Q: What does PBEsol give for ordered PdNiGe₀.₅Si₁.₅ (space group #6) (biaxial ε_∥ = +1.5%, (001) plane)?
A: The lattice constant a is 5.482 Å, the lattice constant b is 3.472 Å, the lattice constant c is 5.778 Å, the density is 7.356 g/cm³, the mean distance to the nearest neighbour is 2.354 Å and the shortest distance from Pd to its first shell of neighbours is 2.335 Å.

Q: What does LDA give for InAlBN3 (space group P3m1) (remark: doubtful)?
A: The hole mass (harmonic mean over directions) is 0.578 m_e.

Q: What does GLLB-SC give for CaMgNH (space group #109) (remark: doubtful)?
A: The hole mass (harmonic mean over directions) is 1.225 m_e.

Q: What does GFN1-xTB (tight binding) give for SnSi₁₁ (space group #146) (biaxial ε_∥ = +1.5%, (0001) plane)?
A: The energy relative to the unstrained cell is 5.405 meV/atom and the mean in-plane stress, positive in tension is 2.499 GPa.

Task: estimate the PBE+D3(BJ) result for VNbSe4 (space group P-6m2) (-0.8% biaxial strain in the (0001) plane).
Answer: volume 20 Å³/atom

Task: estimate the PBEsol result for ordered Ge₀.₂₅Si₀.₇₅C (space group #8) (+3% [001]/[010] shear strain).
Answer: computed smallest direct gap 2.600 eV

Q: What does PBEsol give for NbAu (space group P4/nmm) (on the lattice of NbW)?
A: The density of states within about 0.2 eV of the Fermi level is 0.642 states/eV per atom.

Task: estimate the PBEsol result for L21 MnPd₂Ge (biaxial ε_∥ = -1.5%, (001) plane).
Answer: density 9.860 g/cm³, mean distance to the nearest neighbour 2.652 Å, shortest distance from Pd to its first shell of neighbours 2.652 Å, longest distance from Pd to its first shell of neighbours 2.652 Å and strain normal to the (001) plane 3.045 %

Q: What does PBEsol give for Cs2LiInCl6 (space group P4/mmm) (remark: doubtful: the differences between the cells may be largely numerical noise or rounding)?
A: The mean electron mass is 0.60 m_e.

Task: estimate the PET-OMAD-S+D3(BJ) (machine-learned potential) result for bismuth monochloride (space group #12) (remark: doubtful: it relaxed to a cell whose proportions differ from the given one's by over 8%; without LO-TO splitting).
Answer: top optical phonon 237 cm-1

Q: What does r2SCAN give for a sheet of In2SeS?
A: The lowest optical phonon at the zone centre (negative if imaginary) is 41.31 cm⁻¹.

Q: What does PBE+D3(BJ) give for HfSSe (space group #156) (uniaxial [112̄0] strain of +2%, laterally clamped)?
A: The lowest optical phonon at the zone centre (negative if imaginary) is 108.7 cm⁻¹.